First-principles data

DFT-PBE run on TiSiN2O [P21, no. 4] (remark: doubtful) finished: mean electron effective mass = 3.80 m_e
DFT (LDA) run on Hg11Ga4P4Cl16 [C2/m], -2% uniaxial strain along [001] finished: mean electron effective mass = 0.50 m_e
rev-vdW-DF2 run on nickel hexachlorostannate (NiSnCl6) [R3, no. 146] (remark: doubtful) finished: mean electron effective mass = 3.66 m_e
PBE+D3(BJ) run on GeSi4C5 [Cm, no. 8], at 12 GPa (remark: doubtful) finished: mean electron effective mass = 0.30 m_e
DFT (LDA) run on HgZn2S3 [P3m1, no. 156], -1% biaxial strain in the (0001) plane finished: mean electron effective mass = 0.10 m_e
GLLB-SC run on BiSbSeTe2, atomically thin sheet, +3% uniaxial strain in its plane, at right angles to a shortest lattice vector finished: mean electron effective mass = 0.11 m_e
DFT-PBEsol run on ScGaGeSiO7 [P1], -3% biaxial strain in the (001) plane finished: mean electron effective mass = 0.45 m_e
DFT-r2SCAN run on Ga5P4As [R3m], +1.6% uniaxial strain along [1-100] (remark: doubtful) finished: mean electron effective mass = 0.33 m_e
DFT-PBE run on SnPtS2Se2, atomically thin sheet, +1.6% biaxial strain in its plane (remark: doubtful: the result may have an error that comes from the set-up or the analysis) finished: mean electron effective mass = 0.52 m_e
DFT-PBEsol run on KSe3Cl [R3m, no. 160] (remark: doubtful) finished: mean electron effective mass = 1.45 m_e
PBE+D3 run on silver thioarsenite (Ag3AsS3) [C2/c, no. 15] finished: mean electron effective mass = 0.97 m_e
DFT (LDA) run on SnSi6C7 [R3m], +2% biaxial strain in the (11-20) plane finished: mean electron effective mass = 0.43 m_e
rSCAN run on InAl5P6 [Cm], on the lattice of GaAl5P6 (remark: doubtful) finished: mean electron effective mass = 0.34 m_e
DFT-PBE run on YScSi2O7 [C2] finished: mean electron effective mass = 2.07 m_e
DFT-PBEsol run on PbSrTi2O6 [Amm2, no. 38] (remark: doubtful) finished: mean electron effective mass = 0.99 m_e
PBE+U run on PbZnSSe [P3m1, no. 156] finished: mean electron effective mass = 0.47 m_e
PBE+D3(BJ) run on CdHgBr4 [P-4m2, no. 115] finished: mean electron effective mass = 0.29 m_e
r2SCAN+rVV10 run on Mg2TiGeO6 [R3, no. 146] finished: mean electron effective mass = 1.54 m_e
vdW-DF-cx run on KCaCO3F [P-6m2, no. 187], +1% biaxial strain in the (0001) plane finished: mean electron effective mass = 0.60 m_e
DFT (LDA) run on anti-Ruddlesden-Popper Ca4P2O, +0.75% biaxial strain in the (110) plane finished: mean electron effective mass = 0.26 m_e
DFT-PBE run on MgSn2O5 [Cmcm], +2% uniaxial strain along [010] finished: mean electron effective mass = 0.26 m_e
revPBE run on B1 strontium selenide finished: mean electron effective mass = 0.38 m_e
rev-vdW-DF2 run on Pb3SeO6 [Cmcm, no. 63] finished: mean electron effective mass = 0.62 m_e
DFT (LDA) run on ScGa2AlN4 [P3m1, no. 156], +1.2% biaxial strain in the (0001) plane finished: mean electron effective mass = 0.23 m_e
DFT-PBEsol run on LaYO3 [P3m1], +2% uniaxial strain along [0001], other dimensions held finished: mean electron effective mass = 1.93 m_e
DFT-PBEsol run on Lu3GeN3O2 [Fmm2] (remark: doubtful) finished: mean electron effective mass = 0.60 m_e
r2SCAN+rVV10 run on BeBrCl [Pbam, no. 55], -1% uniaxial strain along [001] finished: mean electron effective mass = 0.56 m_e
DFT-PBEsol run on AlGaO3 [Cm, no. 8] finished: mean electron effective mass = 0.40 m_e
LDA+U run on AsBiO4 [Cmcm] finished: mean electron effective mass = 0.48 m_e
DFT (LDA) run on Mg2SnSiN4 [I-4, no. 82], +3% biaxial strain in the (100) plane, other dimensions held finished: mean electron effective mass = 0.24 m_e
DFT-PBEsol run on KNaSe [P4/nmm, no. 129], on the lattice of NaAgSe finished: mean electron effective mass = 0.31 m_e
rev-vdW-DF2 run on ZrPtS4 [P2/m, no. 10] finished: mean electron effective mass = 0.43 m_e